Computed values

Compound  System  Theory  Remark  Result
the aqueous conversion of [WF4(H2O)2] (octahedral, triplet) to [WF4(H2O)3] (capped trigonal prismatic, triplet)  balanced by liquid water  r²SCAN-D4/SMD//B3LYP-D4 with no outer waters  not checked against measurements  standard-state Gibbs free energy change (25 °C) 35.6 kJ mol⁻¹
O vacancy in amorphous In–Y–O with a cation ratio In:Y of 5:1  mean over sites  HSE06  a learned potential made the glass; probably too shallow; leaves out levels buried in the valence band, so may be too shallow; some of its traps are shallow in r2SCAN, and may ionise in a larger cell  ε_def − E_CBM (occupied Kohn-Sham level), q = 0 -0.94 eV
LaF3(0001)  ligand transfer F* + SiF2Cl2 → Cl* + SiF3Cl, which hands Cl to a top La atom (originally bonded to 9 F), 1.33 nm² cell  r²SCAN+rVV10  this method missed its lab check on barriers; a higher saddle may lie on the way; other bonds change too; the saddle covers only a later part of the step  relative energy of the transition state, with the separated reactants as zero -0.44 eV
a-In–Ga–Zn–O with cation ratio In:Ga:Zn = 1:2:1  Ga atom (bonded to 4 O at 1.81 to 1.88 Å), defect-free, quenched sample 7  r²SCAN with semicore states  such values missed their lab check; a learned potential made the glass  NQCC C_Q for Ga-71 9.8 MHz